Relaxed structures from a DFT study of interstitial Na at the Si core of the 90° Shockley partial in SiC (F-43m)

They can include metastable forms and reference structures, such as a clean host or a free molecule. Learned potentials proposed many of the starting structures, and made any amorphous part.

The defect in the dipole's cell (C288NaSi288, charge +1), relaxed in r2SCAN:
577
Lattice="15.0888 -15.1411 0.0158 16.9147 15.1411 -0.0209 0 0 12.3218" pbc="T T T"
C 12.053 -10.415 0.011
Si 13.835 -9.779 0.01
C 8.443 -7.881 0.018
C 13.824 -7.883 0.007
Si 15.609 -7.254 0.006
C 15.647 -5.363 0.005
C 20.927 -5.381 0.005
Si 22.7 -4.786 0.021
Si 6.597 -4.701 0.016
Si 17.436 -4.733 0.002
C 22.753 -2.901 0.023
C 27.839 -2.917 0.007
C 6.509 -2.794 0.018
C 17.544 -2.844 0
Si 14.052 -2.195 -0.001
C 2.592 -0.311 0.024
C 14.309 -0.312 -0.001
Si 0.79 0.322 -0.001
C 16.286 2.213 -0.004
C 27.265 2.158 0.006
Si 18.088 2.844 -0.007
Si 29.04 2.829 -0.006
Si 12.848 2.913 -0.006
C 18.156 4.734 0
C 23.55 4.683 0.029
C 12.875 4.773 0.003
Si 25.352 5.329 0.006
Si 14.636 5.383 0.001
Si 19.952 5.353 0.004
C 9.339 7.244 -0.005
C 14.635 7.257 0.004
C 19.965 7.252 0.003
Si 11.103 7.854 0.017
Si 16.398 7.886 -0.001
Si 21.754 7.882 0.008
C 11.078 9.715 0.046
C 16.354 9.772 -0.005
C 21.724 9.789 -0.001
Si 12.823 10.356 0.004
Si 18.113 10.403 -0.009
Si 14.461 12.907 -0.018
Si 11 0.521 0.109
Si 23.545 2.756 0.065
Si 24.521 -2.324 0.169
C 25.055 -0.5 0.606
Si 8.951 0.595 1.082
C 26.587 -0.493 1.317
C 9.435 -2.74 1.446
C 13.048 -12.935 1.547
C 14.736 -10.406 1.549
C 20.026 -10.362 1.528
Si 16.502 -9.769 1.547
C 11.132 -7.887 1.548
C 16.491 -7.884 1.545
C 21.774 -7.881 1.536
Si 12.932 -7.255 1.549
Si 23.545 -7.291 1.548
Si 18.261 -7.248 1.543
C 12.97 -5.352 1.548
C 18.293 -5.368 1.543
Si 20.068 -4.752 1.544
Si 9.371 -4.679 1.509
Si 14.778 -4.729 1.546
C 20.152 -2.869 1.539
C 14.888 -2.836 1.546
Si 16.707 -2.202 1.538
Si 11.377 -2.147 1.521
C 22.174 -0.382 1.489
C 16.946 -0.317 1.525
Si 18.771 0.312 1.497
Si 30.163 0.312 1.512
C 3.248 2.232 1.532
C 13.66 2.224 1.538
C 18.966 2.2 1.527
C 8.47 2.343 1.455
Si 20.799 2.804 1.533
Si 4.966 2.916 1.513
Si 15.438 2.853 1.539
Si 10.228 2.973 1.521
C 15.498 4.737 1.541
C 20.848 4.709 1.543
C 26.244 4.667 1.54
C 10.227 4.809 1.535
Si 6.694 5.407 1.504
Si 11.998 5.39 1.542
Si 17.277 5.365 1.54
C 17.284 7.254 1.541
Si 13.747 7.876 1.546
Si 19.061 7.878 1.541
C 13.709 9.75 1.548
C 19.019 9.77 1.537
Si 15.455 10.394 1.536
Si 20.79 10.393 1.538
C 15.359 12.279 1.524
Si 17.091 12.929 1.524
C 16.877 14.821 1.518
Si 14.807 -12.295 1.55
Si 11.131 -9.806 1.553
Si 7.544 -7.236 1.561
C 23.541 -5.445 1.558
C 7.548 -5.298 1.552
Si 25.289 -4.838 1.624
C 3.729 -2.854 1.552
Si 21.926 -2.272 1.553
Si 26.961 -2.329 1.555
Si 5.449 -2.242 1.562
C 5.256 -0.261 1.604
C 11.785 -0.295 1.585
Si 3.433 0.349 1.558
Si 13.53 0.334 1.558
Si 26.267 2.726 1.553
Si 22.655 5.326 1.568
C 11.989 7.248 1.555
C 22.666 7.251 1.551
C 25.26 -2.995 1.714
C 24.385 2.108 1.656
Na 7.309 -0.928 1.841
Si 23.921 0.232 1.869
C 9.158 -0.274 2.897
C 29.271 -0.336 3.012
Si 21.345 0.269 3.018
Si 27.396 0.264 2.964
Si 7.582 2.954 3.009
C 7.579 4.803 3.037
C 15.707 -12.926 3.09
Si 17.453 -12.282 3.093
C 12.05 -10.423 3.09
C 17.392 -10.4 3.087
Si 13.832 -9.783 3.088
Si 19.144 -9.755 3.08
C 8.443 -7.885 3.098
C 13.824 -7.887 3.087
C 19.13 -7.886 3.082
Si 15.608 -7.256 3.085
Si 20.894 -7.272 3.078
Si 10.239 -7.239 3.086
C 15.648 -5.365 3.084
C 20.903 -5.416 3.084
C 10.262 -5.306 3.075
Si 22.669 -4.845 3.091
Si 6.639 -4.655 3.102
Si 12.09 -4.707 3.089
Si 17.435 -4.734 3.082
C 22.676 -3.02 3.089
C 27.842 -2.904 3.103
C 12.18 -2.804 3.098
C 17.54 -2.847 3.079
C 6.589 -2.716 3.105
Si 2.826 -2.202 3.105
Si 8.791 -2.173 3.104
Si 14.044 -2.189 3.091
Si 19.331 -2.223 3.076
C 2.603 -0.309 3.092
C 14.314 -0.306 3.112
C 19.552 -0.335 3.055
Si 0.803 0.323 3.074
Si 16.121 0.326 3.085
Si 10.911 0.36 3.098
C 11.03 2.246 3.057
C 16.294 2.213 3.077
C 21.662 2.157 3.096
C 27.241 2.163 3.065
C 5.812 2.378 3.069
Si 18.094 2.841 3.073
Si 29.028 2.818 3.061
Si 12.806 2.862 3.075
C 12.851 4.739 3.081
C 18.161 4.734 3.078
C 23.547 4.681 3.129
Si 25.352 5.325 3.088
Si 9.344 5.405 3.071
Si 14.623 5.365 3.081
Si 19.957 5.354 3.083
C 14.627 7.244 3.084
C 9.337 7.254 3.081
C 19.972 7.259 3.081
Si 11.106 7.849 3.101
Si 16.392 7.88 3.081
Si 21.765 7.895 3.087
C 11.087 9.699 3.129
C 16.35 9.767 3.077
C 21.748 9.816 3.077
Si 12.822 10.358 3.094
Si 18.109 10.399 3.077
C 18 12.29 3.069
Si 14.456 12.916 3.057
Si 23.534 2.756 3.186
Si 24.356 -2.348 3.266
Si 5.921 0.551 3.256
C 23.845 -0.514 3.731
Si 8.112 0.508 4.237
C 22.308 -0.502 4.404
C 26.731 -0.381 4.549
C 8.436 2.315 4.539
C 13.033 -12.939 4.623
Si 14.801 -12.3 4.629
C 14.732 -10.409 4.629
C 20.025 -10.354 4.631
Si 11.149 -9.784 4.631
Si 16.5 -9.772 4.628
C 11.142 -7.875 4.626
C 16.488 -7.887 4.626
C 21.777 -7.88 4.619
Si 12.937 -7.251 4.626
Si 18.258 -7.253 4.622
Si 23.546 -7.282 4.636
Si 7.544 -7.239 4.641
C 12.976 -5.353 4.624
C 18.288 -5.375 4.623
C 23.542 -5.429 4.644
C 7.553 -5.304 4.639
Si 20.062 -4.766 4.622
Si 9.378 -4.696 4.641
Si 14.782 -4.73 4.625
C 20.138 -2.893 4.62
C 3.788 -2.833 4.627
C 14.895 -2.841 4.625
Si 21.908 -2.329 4.611
Si 26.955 -2.273 4.632
Si 5.556 -2.158 4.636
Si 16.709 -2.203 4.621
C 16.949 -0.318 4.621
Si 18.751 0.316 4.602
Si 30.142 0.309 4.572
C 3.247 2.231 4.622
C 13.646 2.223 4.62
C 18.954 2.205 4.617
Si 15.433 2.849 4.617
Si 20.78 2.819 4.621
Si 26.338 2.806 4.638
Si 4.966 2.927 4.629
Si 10.198 2.903 4.594
C 15.496 4.735 4.62
C 20.841 4.72 4.628
C 26.279 4.711 4.623
C 10.214 4.766 4.605
Si 6.697 5.404 4.591
Si 11.985 5.371 4.624
Si 17.277 5.364 4.619
C 11.984 7.235 4.637
C 17.287 7.254 4.62
C 22.664 7.258 4.632
Si 13.745 7.867 4.627
Si 19.066 7.883 4.621
C 13.71 9.74 4.628
C 19.029 9.777 4.615
Si 15.454 10.394 4.617
Si 20.804 10.416 4.617
C 15.357 12.284 4.605
Si 17.092 12.93 4.607
C 16.877 14.823 4.587
Si 25.298 -4.826 4.683
C 25.275 -2.975 4.739
C 9.465 -2.767 4.684
Si 11.351 -2.154 4.671
C 5.139 -0.284 4.702
C 11.605 -0.269 4.698
Si 3.392 0.337 4.656
Si 13.462 0.343 4.65
C 24.557 2.142 4.741
Si 22.648 5.338 4.65
Si 24.986 0.258 4.954
C 7.824 -0.287 5.947
Si 21.519 0.259 6.048
Si 8.319 -2.14 6.111
C 19.641 -0.338 6.102
C 29.354 -0.34 6.128
Si 27.562 0.263 6.083
C 21.694 2.158 6.138
C 5.872 2.259 6.143
C 11.075 2.346 6.148
Si 7.586 2.936 6.097
C 7.578 4.789 6.123
Si 9.344 5.388 6.145
C 18.019 12.297 6.149
Si 14.461 12.907 6.145
C 15.703 -12.926 6.171
Si 17.45 -12.282 6.174
C 12.053 -10.416 6.172
C 17.392 -10.396 6.168
Si 13.835 -9.779 6.171
Si 19.143 -9.736 6.164
C 8.444 -7.883 6.181
C 13.824 -7.883 6.168
C 19.135 -7.866 6.163
Si 10.245 -7.251 6.171
Si 15.609 -7.254 6.167
Si 20.905 -7.253 6.16
C 15.648 -5.364 6.166
C 20.927 -5.381 6.165
C 10.281 -5.34 6.163
Si 22.699 -4.786 6.182
Si 6.598 -4.699 6.176
Si 12.101 -4.722 6.168
Si 17.436 -4.733 6.164
C 22.752 -2.901 6.184
C 27.839 -2.918 6.169
C 6.523 -2.805 6.171
C 12.22 -2.828 6.175
C 17.545 -2.845 6.161
Si 2.859 -2.197 6.177
Si 14.055 -2.197 6.169
Si 19.343 -2.22 6.152
C 2.599 -0.309 6.199
C 14.31 -0.314 6.166
Si 0.795 0.322 6.168
Si 16.108 0.325 6.153
Si 6.045 0.365 6.183
C 16.285 2.212 6.158
C 27.265 2.158 6.167
Si 18.087 2.844 6.155
Si 23.545 2.756 6.227
Si 29.04 2.829 6.156
Si 12.83 2.901 6.158
C 18.156 4.734 6.161
C 23.55 4.683 6.191
C 12.868 4.764 6.164
Si 25.352 5.328 6.167
Si 14.631 5.378 6.162
Si 19.952 5.354 6.166
C 9.338 7.241 6.156
C 14.634 7.255 6.166
C 19.966 7.254 6.164
Si 11.102 7.852 6.179
Si 16.398 7.887 6.161
Si 21.754 7.886 6.169
C 11.078 9.713 6.207
C 16.357 9.774 6.157
C 21.728 9.79 6.158
Si 12.822 10.354 6.167
Si 18.119 10.407 6.155
Si 24.521 -2.324 6.33
Si 10.927 0.501 6.295
C 25.054 -0.5 6.766
Si 8.82 0.505 7.314
C 26.586 -0.494 7.478
C 9.414 -2.736 7.614
C 22.174 -0.382 7.65
C 8.45 2.317 7.62
C 13.048 -12.935 7.708
Si 14.808 -12.295 7.712
C 14.736 -10.406 7.71
C 20.029 -10.365 7.69
Si 11.131 -9.808 7.715
Si 16.503 -9.77 7.708
C 11.133 -7.891 7.712
C 16.491 -7.884 7.706
C 21.775 -7.882 7.696
Si 12.933 -7.258 7.711
Si 23.545 -7.292 7.709
Si 7.545 -7.234 7.722
Si 18.261 -7.248 7.704
C 12.973 -5.355 7.712
C 18.293 -5.368 7.704
C 23.54 -5.446 7.718
C 7.55 -5.297 7.712
Si 20.068 -4.752 7.705
Si 9.369 -4.668 7.674
Si 14.78 -4.731 7.708
C 20.152 -2.869 7.7
C 3.82 -2.812 7.718
C 14.893 -2.838 7.711
Si 21.926 -2.272 7.714
Si 26.96 -2.33 7.716
Si 11.351 -2.15 7.69
Si 16.709 -2.203 7.701
Si 5.605 -2.144 7.732
C 11.766 -0.298 7.747
C 16.948 -0.318 7.686
Si 3.47 0.346 7.725
Si 13.513 0.331 7.717
Si 18.772 0.312 7.658
Si 30.164 0.312 7.673
C 3.258 2.23 7.694
C 13.653 2.221 7.699
C 18.967 2.2 7.688
Si 26.267 2.726 7.714
Si 20.8 2.805 7.694
Si 4.978 2.909 7.676
Si 10.203 2.949 7.68
Si 15.433 2.852 7.699
C 15.497 4.738 7.702
C 20.849 4.711 7.704
C 26.244 4.666 7.702
C 10.22 4.795 7.696
Si 22.655 5.328 7.729
Si 6.695 5.404 7.664
Si 11.991 5.382 7.703
Si 17.277 5.369 7.701
C 11.987 7.243 7.716
C 17.29 7.26 7.701
C 22.667 7.254 7.711
Si 13.746 7.873 7.707
Si 19.07 7.891 7.702
C 13.709 9.749 7.709
C 19.037 9.788 7.697
Si 15.457 10.395 7.698
Si 20.816 10.43 7.697
C 15.363 12.28 7.686
Si 17.098 12.93 7.686
C 16.877 14.821 7.681
Si 25.289 -4.838 7.785
C 5.332 -0.257 7.774
C 24.385 2.108 7.818
C 25.259 -2.996 7.875
Si 23.921 0.232 8.03
C 9.099 -0.276 9.047
Si 27.395 0.264 9.124
C 17.393 -10.401 9.247
Si 13.832 -9.783 9.249
Si 19.146 -9.756 9.24
C 13.825 -7.888 9.249
C 19.131 -7.886 9.242
Si 15.609 -7.257 9.246
Si 20.894 -7.272 9.239
Si 10.239 -7.237 9.246
C 15.65 -5.367 9.246
C 20.903 -5.416 9.244
C 10.262 -5.307 9.233
Si 12.088 -4.708 9.248
Si 17.436 -4.734 9.244
C 22.676 -3.02 9.249
C 17.543 -2.848 9.241
Si 2.856 -2.197 9.248
Si 14.039 -2.191 9.25
Si 19.332 -2.223 9.238
Si 8.603 -2.102 9.175
C 2.615 -0.306 9.247
C 19.553 -0.335 9.216
C 29.27 -0.336 9.172
Si 0.811 0.324 9.231
Si 16.119 0.325 9.243
Si 21.346 0.269 9.179
Si 10.875 0.352 9.244
C 11.02 2.239 9.216
C 16.293 2.213 9.236
C 27.241 2.163 9.226
C 5.822 2.355 9.227
Si 18.094 2.842 9.232
Si 29.028 2.818 9.222
Si 12.798 2.858 9.233
Si 7.579 2.954 9.168
C 12.848 4.736 9.242
C 18.162 4.736 9.238
C 7.579 4.804 9.199
Si 25.352 5.326 9.249
Si 9.343 5.403 9.23
Si 14.621 5.364 9.241
Si 19.959 5.358 9.243
C 14.628 7.245 9.245
C 9.337 7.253 9.241
C 19.977 7.266 9.241
Si 16.395 7.882 9.241
Si 21.77 7.904 9.247
C 16.356 9.77 9.238
C 21.76 9.832 9.239
Si 18.118 10.406 9.234
C 18.018 12.296 9.226
Si 14.455 12.916 9.216
C 15.711 -12.926 9.25
Si 17.458 -12.284 9.252
C 12.05 -10.424 9.251
C 8.443 -7.883 9.26
Si 22.669 -4.845 9.251
Si 6.65 -4.639 9.257
C 27.841 -2.904 9.262
C 12.175 -2.807 9.256
C 6.645 -2.666 9.257
C 14.311 -0.308 9.266
C 21.662 2.157 9.257
Si 23.534 2.757 9.347
C 23.547 4.682 9.29
Si 11.106 7.848 9.261
C 11.087 9.699 9.289
Si 12.822 10.358 9.254
Si 24.356 -2.348 9.427
Si 6.009 0.506 9.367
C 23.845 -0.514 9.892
Si 8.107 0.521 10.39
C 22.308 -0.502 10.565
C 26.73 -0.381 10.709
Si 30.142 0.309 10.73
C 8.443 2.325 10.704
Si 6.697 5.406 10.75
C 16.876 14.823 10.742
C 13.034 -12.939 10.783
Si 14.802 -12.3 10.788
C 14.732 -10.41 10.79
C 20.027 -10.359 10.789
Si 11.149 -9.784 10.791
Si 16.5 -9.773 10.787
C 11.142 -7.875 10.785
C 16.488 -7.887 10.787
C 21.777 -7.878 10.779
Si 12.937 -7.251 10.787
Si 18.258 -7.253 10.782
Si 23.546 -7.281 10.796
Si 7.543 -7.235 10.8
C 12.976 -5.353 10.784
C 18.289 -5.375 10.784
C 23.542 -5.428 10.804
C 7.549 -5.298 10.798
Si 20.062 -4.766 10.783
Si 25.298 -4.826 10.843
Si 9.37 -4.679 10.781
Si 14.781 -4.731 10.785
C 20.139 -2.893 10.781
C 3.797 -2.83 10.787
C 14.895 -2.841 10.783
C 9.419 -2.745 10.764
Si 21.909 -2.329 10.772
Si 26.955 -2.272 10.793
Si 11.319 -2.154 10.807
Si 16.709 -2.203 10.78
Si 5.563 -2.143 10.786
C 5.154 -0.279 10.831
C 11.601 -0.27 10.839
C 16.949 -0.318 10.779
Si 3.402 0.339 10.803
Si 13.464 0.344 10.798
Si 18.751 0.316 10.762
C 3.25 2.231 10.783
C 13.648 2.224 10.776
C 18.955 2.206 10.776
Si 15.435 2.85 10.774
Si 20.78 2.819 10.781
Si 26.338 2.806 10.799
Si 4.971 2.919 10.775
Si 10.202 2.91 10.751
C 15.497 4.737 10.78
C 20.842 4.721 10.788
C 26.279 4.711 10.784
C 10.217 4.771 10.766
Si 22.648 5.339 10.81
Si 11.987 5.375 10.784
Si 17.278 5.366 10.779
C 11.986 7.237 10.797
C 17.289 7.256 10.78
C 22.664 7.26 10.792
Si 13.746 7.868 10.786
Si 19.068 7.885 10.781
C 13.711 9.741 10.787
C 19.032 9.78 10.775
Si 15.454 10.395 10.775
Si 20.808 10.42 10.775
C 15.357 12.285 10.761
Si 17.092 12.931 10.758
C 25.275 -2.975 10.9
C 24.557 2.142 10.902
Si 24.987 0.258 11.115
C 7.859 -0.26 12.11
Si 8.35 -2.163 12.201
Si 21.518 0.259 12.209
Si 27.562 0.263 12.243
C 15.701 -12.926 12.33
Si 17.447 -12.28 12.331
C 17.391 -10.395 12.328
Si 19.143 -9.737 12.321
C 19.136 -7.867 12.323
Si 20.905 -7.252 12.321
Si 10.243 -7.247 12.326
C 10.276 -5.331 12.312
Si 12.098 -4.719 12.323
C 12.21 -2.824 12.317
Si 2.831 -2.199 12.317
Si 19.343 -2.22 12.313
C 19.64 -0.338 12.262
C 29.355 -0.34 12.287
Si 16.109 0.326 12.31
Si 6.011 0.391 12.311
C 21.693 2.158 12.298
C 5.87 2.269 12.306
C 11.097 2.366 12.305
Si 7.589 2.947 12.252
C 7.578 4.796 12.285
Si 9.346 5.394 12.304
C 18.004 12.293 12.302
